Calculated properties

* BaCo2F6 (space group P-31m): DFT (r2SCAN) (remark: without LO-TO splitting) highest optical phonon frequency at Γ 450 cm-1
* H5NCl2 (space group Imm2): DFT-LDA (remark: without LO-TO splitting) highest optical phonon frequency at Γ 3075 cm-1
* Sr2IBr3 (space group P-4m2): MACE-MPA-0 (machine-learned potential) (remark: without LO-TO splitting) highest optical phonon frequency at Γ 130 cm-1
* CdZn4Se5 (space group R3m), -2.25% biaxial strain parallel to (0001), zero out-of-plane strain: hybrid DFT (HSE06) (remark: without LO-TO splitting) highest optical phonon frequency at Γ 252 cm-1